DFT results

r²SCAN predicts that Hg5S2SeTe2 (space group C2/m) (on the lattice of Sn5S2SeTe2) has a mean distance to the nearest neighbour of 2.718 Å and a mean distance from the Hg site to its 6 nearest neighbours of 3.053 Å.